Compound & Symmetry & System & Theory & Result \\
\hline
Rb$_5$AuI$_4$ (rubidium gold iodide) & I4/mmm & (001) plane strained biaxially by +0.5% & r²SCAN & elastic strain energy 0.224 meV atom⁻¹; average of the two in-plane principal stresses (tension taken as positive) 0.144 GPa \\
ZnGa$_2$SnAs$_4$ (zinc gallium tin arsenide) & I-42m & - & PBEsol & lowest ω$_{opt}$(Γ) (< 0 if imaginary) 65.46 cm-1; lattice thermal conductivity at room temperature, averaged over x, y and z 19.12 W/m-K; lattice thermal conductivity κ$_L$ along c at room temperature 19.42 W/m-K; average lattice thermal conductivity of the isotopically pure crystal at room temperature 19.61 W/m-K \\